Calculated properties

formula	system	method	remark	quadrupole coupling C_Q of ¹¹⁵In [MHz]	field-gradient asymmetry η
amorphous InGaZnO4 of low density (5.24 g/cm³)	In atom (bonded to 5 O; 3.60 Å from the defect) at an O vacancy (charge +2; the missing O was bonded to 2 In, 1 Ga and 1 Zn; nearest metals Zn at 1.9 Å, Ga at 2.0 Å, In at 2.3 Å, In at 3.1 Å and In at 3.6 Å)	DFT-r2SCAN	such values missed their lab check, which had only other elements; a learned potential made the glass; includes a lasting rearrangement of the glass	173	0.88